Computed values

DFT-r2SCAN run on amorphous Ru50Zr50 with one Ru atom replaced by Rh, site average (remark: not checked against measurements; a learned potential made the glass; sites were chosen for an easy hop of the host's atom) finished: binding energy to a neighbouring Ru vacancy (positive if they attract) = -0.01 eV, barrier to hop into a neighbouring Ru vacancy = 0.92 eV
r2SCAN+rVV10 run on TiO2 (structure type: anatase), (100)-oriented film under -2% biaxial strain, space group Imma (remark: not checked against measurements) finished: strain energy relative to the stress-free cell = 28.7 meV per formula unit, mean in-plane stress (positive if tensile) = -7.3 GPa